DFT results

crystal, space group, functional, mean interband ε2 from 800 to 2500 nm
Pt6BBi2, "C2/m, #12", r2SCAN, 44
Ti2Ir, "Cmcm, #63", r2SCAN, 40
ScZr3Ir4, "Pmmm, #47", r2SCAN, 25
Pd6Ga2As, "P-62m, #189", r2SCAN, 25
RhGe2, "C2/m, #12", r2SCAN, 22
NbRhB3, "Cmcm, #63", r2SCAN, 37
Pd3Pt2Sn2, C2/m, r2SCAN, 28
Cu2Au8Sn, "Cmmm, #65", r2SCAN, 50